First-principles data

r²SCAN run on non-crystalline In–Ga–Zn oxide with [In]:[Ga]:[Zn] = 3:2:1, O atom (bonded to 3 In and 1 Zn at 2.07 to 2.20 Å), defect-free, melt-quenched sample 6 (remark: such values missed their lab check; a learned potential made the glass) finished: quadrupole coupling C_Q of ¹⁷O = 2.06 MHz, field-gradient asymmetry η = 0.15
PBEsol (partly with r2SCAN force constants) + T-matrix and Boltzmann transport run on wurtzite AlN (P63mc), Pd on Al's site, charge -3, no free-carrier scattering, 1e20 defects/cm³, averaged over directions (remark: the same calculation in r2SCAN missed its lab check on dopants that give free carriers; the defect's scattering is probably a little low; from a small supercell, whose images affect the defect strongly; rough, as an atom is too loosely held to be harmonic) finished: lattice thermal conductivity at 200 K = 123 W/(m K), lattice thermal conductivity at 400 K = 81.7 W/(m K), lattice thermal conductivity at 600 K = 62.3 W/(m K)